O2 as a molecular interstitial in an amorphous InGaZnO4 matrix, void-adjacent site where it sits as triplet O2 in charge state 0, neither O bonded to a metal, EF at the CBM, relative to O2 gas
functional: HSE06 (relaxed in HSE06)
remark: a learned potential made the glass; not checked against measurements, and a related check on crystals missed; without dispersion; one site in one model; includes a lasting rearrangement of the glass
defect formation energy E^f[X^q] for q = -1: -0.18 eV
defect formation energy E^f[X^q] for q = -2: -0.65 eV

α-cristobalite SiO2(101) with a surface NH2 density of 4.9 nm⁻², RuO4 adsorbed, A = 1.63 nm² per cell
functional: optB88-vdW//r2SCAN+rVV10
remark: not checked against measurements; the slab has a lower form; the surface is metastable, as it has a lower form
non-dissociative adsorption energy (negative if bound): -0.50 eV